compound & symmetry & case & functional & remark & result \\
\hline
Sc$_2$GaAl$_3$N$_6$ & P3m1 & - & DFT (r2SCAN) & - & calculated widest gap near the Fermi level 1.474 eV; calculated gap between filled and empty levels 1.474 eV \\
LaNiAl$_4$Ge$_2$ & R$\bar{3}$m & (10$\bar{1}$0)-oriented surface, 3.6 Å film & PET-OMat-S (machine-learned potential) & - & surface energy 1.22 J/m2 \\
CaNiPt$_3$O$_8$ & R$\bar{3}$m & Ni$_\text{Pt}^{×}$ center, 26-atom cell & DFT (PBEsol) & - & calculated gap between filled and empty levels 0.021 eV \\
PtGaSi & F$\bar{4}$3m & Cu$_\text{Si}$ center, 1 in 8 & DFT (LDA) & doubtful: it includes the strain energy of another functional's geometry & substitution energy 0.88 eV \\